DFT results

MgVRhIr(100) surface (space group P4mm), terminated by a half-occupied layer of RhIr over MgV by DFT-r2SCAN => m_loc of the uppermost V sites 0.10 μ_B